montroydite (HgO) (space group Pnma) by rev-vdW-DF2 => orientationally averaged effective hole mass (harmonic average) 1.270 m₀
Ba4ZrTaRu2O12 (space group R-3m) by HSE06 => net magnetization 0.15 μ_B/atom
Ti₄Ir₂Co₄NiPtAl₄ (space group I4̄2m), under uniaxial strain of +2% in the [001] direction by r²SCAN => lattice parameter a 5.949 Å, c 12.18 Å, density 9.043 g/cm^3, mean nearest-neighbour (NN) spacing 2.573 Å, distance from nickel to the closest atom in its first coordination shell 2.558 Å, maximum distance from Ni to its first-shell neighbors 2.564 Å
Hf₃Ge₂ (space group P4/mbm), under 7.5 GPa pressure by r²SCAN => mean atomic volume 17.9 Å3/atom
Cu₄NiAl₅ (space group P4/mmm) by optB88-vdW (remark: doubtful: it includes the strain energy of another functional's geometry) => formation energy from the elements -0.25 eV per atom
Mg6TiO8 (space group Fm-3m) by r²SCAN (remark: doubtful) => average electron effective mass 3.05 m₀
NbW₇ (space group P4/mmm), under 8 GPa pressure by HSE06 => electronic DOS in a window of about ±0.2 eV centered on the Fermi energy 0.314 states/eV per atom
Zr₂S (space group P6₃/mmc) by r2SCAN+SOC => mean atomic volume 20.4 Å3/atom
Ca₂Co₂SiN (space group Immm), (010) biaxial strain, ε = -1% by MS1 => computed bandgap energy 0.00 eV
FePt₂Ni (space group P4/mmm) by PBEsol => electronic DOS in a window of about ±0.2 eV centered on the Fermi energy 1.227 states/eV per atom, avg. Fermi velocity v_F 3.225 10⁵ m/s, spin polarization near the Fermi level -24.65 %, maximum atom-resolved spin moment 2.849 μ_B, E_MAE (easy axis > 0) 1.658 meV per atom, volumetric magnetocrystalline anisotropy K_mc (positive for easy axis, negative for easy plane) 20.27 MJ/m³
alpha-tetrathiafulvalene (C₆H₄S₄) (space group P2₁/c), (001) biaxial strain, ε = +1.5% by r2SCAN+D4 => orientationally averaged effective hole mass (harmonic average) 2.361 m₀, total energy per atom referenced to zero strain 0.399 meV per atom, average of the two in-plane principal stresses (tension taken as positive) 0.288 GPa
Mn₇NiN₂ (space group P4/mmm) by PBEsol (remark: doubtful) => net magnetization 0.61 μ_B/atom